## Ca2PSb2 (Immm, no. 71)
DFT-PBEsol results
lowest optical phonon at the zone centre (negative if imaginary): 70.54 cm⁻¹

## Y2Sc3In2N7 (R3m, no. 160), (0001) in-plane biaxial strain of -4.5%
DFT-PBEsol results
lowest optical phonon at the zone centre (negative if imaginary): 64.76 cm⁻¹

## Al4AsSb3 (Pmm2, no. 25)
PET-OMat-S (machine-learned potential) results
lowest optical phonon at the zone centre (negative if imaginary): 59.36 cm⁻¹
mean lattice thermal conductivity at 300 K: 27.61 W/(m K)
mean lattice thermal conductivity at 300 K with a single isotope of each element: 28.09 W/(m K)

## ZrS3 (zirconium trisulphide) (P2_1/m, no. 11), +2.25% strain along [100], no Poisson relaxation
GFN1-xTB (tight binding) results
remark: doubtful: it relaxed to a cell whose proportions differ from the given one's by over 8%
lowest optical phonon at the zone centre (negative if imaginary): 76.62 cm⁻¹

## SeO2 (selenious anhydride) (Fdd2, no. 43)
DFT-PBEsol results
lowest optical phonon at the zone centre (negative if imaginary): 24.45 cm⁻¹

## SrCaZr2O6 (Imm2, no. 44), keeping the SrCaTi2O6 lattice
DFT (r2SCAN) results
lowest optical phonon at the zone centre (negative if imaginary): -98.77 cm⁻¹

## Ca10CuAg (I4/mmm, no. 139), (110) in-plane biaxial strain of -1.2%
DFT-PBEsol results
lowest optical phonon at the zone centre (negative if imaginary): 50.46 cm⁻¹

## TaTiFe4 (F-43m)
SevenNet-0 (machine-learned potential) results
lowest optical phonon at the zone centre (negative if imaginary): 93.08 cm⁻¹

## NaCuAl2Se4 (I-4, no. 82)
DFT (r2SCAN) results
lowest optical phonon at the zone centre (negative if imaginary): 55.60 cm⁻¹

## LaPtNiSi (R3m, no. 160)
DFT-PBEsol results
lowest optical phonon at the zone centre (negative if imaginary): 83.49 cm⁻¹
resistivity from phonons at 300 K (in the basal plane): 12.91 μΩ cm
resistivity from phonons at 300 K (along c): 38.67 μΩ cm
electron-phonon coupling constant λ: 0.366
electrons' mean free path at 300 K: 8.128 nm

## PbBrI (P2_1/m, no. 11), (100) in-plane biaxial strain of +2%
rVV10 results
lowest optical phonon at the zone centre (negative if imaginary): 10.62 cm⁻¹

## Ga5P3As2 (R3m, no. 160)
DFT (r2SCAN) results
lowest optical phonon at the zone centre (negative if imaginary): 50.66 cm⁻¹
mean lattice thermal conductivity at 300 K: 36.65 W/(m K)
lattice thermal conductivity across the c axis at 300 K: 40.89 W/(m K)
mean lattice thermal conductivity at 300 K with a single isotope of each element: 37.77 W/(m K)

## Pb2Cd2S3Te (Cm, no. 8), +1.6% uniaxial strain parallel to [010]
DFT (r2SCAN) results
remark: doubtful: this method may have relaxed the cell to another structure than the given one
lowest optical phonon at the zone centre (negative if imaginary): 33.03 cm⁻¹

## V3Al (P4/mmm, no. 123), (100) plane strained biaxially by -2.4%, remaining dimensions unchanged
hybrid DFT (HSE06) results
lowest optical phonon at the zone centre (negative if imaginary): 175.5 cm⁻¹

## CoNi3Ga4Ge4 (I-42m), -3.6% uniaxial strain along [110]
PET-OMat-S (machine-learned potential) results
lowest optical phonon at the zone centre (negative if imaginary): 77.57 cm⁻¹

## Ta3Pt4Cu (Pmmm)
DFT (r2SCAN) results
lowest optical phonon at the zone centre (negative if imaginary): 52.05 cm⁻¹

## Fr2WOCl5 (I4mm, no. 107), (001) in-plane biaxial strain of +1%
DFT (r2SCAN) results
lowest optical phonon at the zone centre (negative if imaginary): 24.23 cm⁻¹

## CsLaSTe (R3m, no. 160)
DFT (r2SCAN) results
lowest optical phonon at the zone centre (negative if imaginary): 51.44 cm⁻¹
mean electronic relative permittivity: 5.067
long-wavelength refractive index (mean over directions): 2.251
birefringence (extraordinary less ordinary index): -0.252

## Au2Al2SSe3 (C2)
DFT (r2SCAN) results
lowest optical phonon at the zone centre (negative if imaginary): 41.77 cm⁻¹
mean electronic relative permittivity: 6.710
long-wavelength refractive index (mean over directions): 2.590

## Al2SnSe (I-42d, no. 122), (110) plane strained biaxially by +3%, remaining dimensions unchanged
DFT-PBEsol results
lowest optical phonon at the zone centre (negative if imaginary): 66.46 cm⁻¹

## Sr2CoO2Cl2 (I4/mmm, no. 139)
DFT-PBEsol results
lowest optical phonon at the zone centre (negative if imaginary): -53.32 cm⁻¹

## NbZr2C (Cmcm, no. 63), (010) in-plane biaxial strain of +1%
DFT-PBEsol results
lowest optical phonon at the zone centre (negative if imaginary): 48.70 cm⁻¹

## Pb4Hg2S3Se3 (C2/m, no. 12)
DFT (r2SCAN) results
lowest optical phonon at the zone centre (negative if imaginary): -66.74 cm⁻¹

## Ba2Y2AsP (Imma, no. 74)
PET-OMAD-S (machine-learned potential) results
lowest optical phonon at the zone centre (negative if imaginary): 41.61 cm⁻¹

## Lu2Zn2AsSbO2 (P4mm, no. 99)
DFT-PBEsol results
lowest optical phonon at the zone centre (negative if imaginary): 44.69 cm⁻¹
mean lattice thermal conductivity at 300 K: 2.603 W/(m K)
lattice thermal conductivity across the c axis at 300 K: 3.252 W/(m K)
mean lattice thermal conductivity at 300 K with a single isotope of each element: 2.611 W/(m K)

## SrAu2In (R-3m, no. 166)
SevenNet-0 (machine-learned potential) results
lowest optical phonon at the zone centre (negative if imaginary): 43.96 cm⁻¹

## Mg2Al2Te4Se (P-3m1, no. 164), -1% uniaxial strain parallel to [1-100]
r2SCAN+D3(BJ) results
lowest optical phonon at the zone centre (negative if imaginary): 28.40 cm⁻¹

## Nb3Ga2 (P4/mbm, no. 127)
hybrid DFT (HSE06) results
lowest optical phonon at the zone centre (negative if imaginary): 106.1 cm⁻¹

## Ta2V3Mn (R-3m, no. 166)
DFT-PBEsol results
lowest optical phonon at the zone centre (negative if imaginary): 160.6 cm⁻¹

## kesterite copper zinc tin selenide, (100) in-plane biaxial strain of -0.5%
PET-OMat-S (machine-learned potential) results
lowest optical phonon at the zone centre (negative if imaginary): 56.50 cm⁻¹

## CuSi2 (P4/mmm, no. 123)
DFT-PBEsol results
lowest optical phonon at the zone centre (negative if imaginary): 66.16 cm⁻¹

## Cd2MnS3 (P6_3mc, no. 186), (11-20) in-plane biaxial strain of +3%
hybrid DFT (HSE06) results
remark: not the ground state
lowest optical phonon at the zone centre (negative if imaginary): 27.62 cm⁻¹